Calculated properties

- GaSb-I, +1.6% uniaxial strain along [001], other dimensions held: PBEsol frequency of the lowest Γ-point optical mode (negative values denote imaginary frequencies) 216.1 cm⁻¹
- Cd2GaIn3O8 (R-3m, No. 166): PBEsol frequency of the lowest Γ-point optical mode (negative values denote imaginary frequencies) 84.51 cm⁻¹
- ScYLu2O6 (R32, No. 155): MACE-MPA-0 (machine-learned potential) frequency of the lowest Γ-point optical mode (negative values denote imaginary frequencies) -226.5 cm⁻¹
- ZrTe2I2, 2D form, on the lattice of ThTe2I2: r²SCAN frequency of the lowest Γ-point optical mode (negative values denote imaginary frequencies) 30.73 cm⁻¹
- CdIn2SiO6 (P-6m2, No. 187): MACE-MPA-0 (machine-learned potential) frequency of the lowest Γ-point optical mode (negative values denote imaginary frequencies) -174.2 cm⁻¹
- SnS2 (Pa-3, No. 205): PET-MAD-S 1.6 (machine-learned potential) frequency of the lowest Γ-point optical mode (negative values denote imaginary frequencies) 61.82 cm⁻¹
- ordered Hf0.4Zr0.6O2 (R-3m, No. 166): SevenNet-l3i5 (machine-learned potential) frequency of the lowest Γ-point optical mode (negative values denote imaginary frequencies) 61.89 cm⁻¹
- 2H-CuInO2 (P63/mmc): PBE frequency of the lowest Γ-point optical mode (negative values denote imaginary frequencies) 35.03 cm⁻¹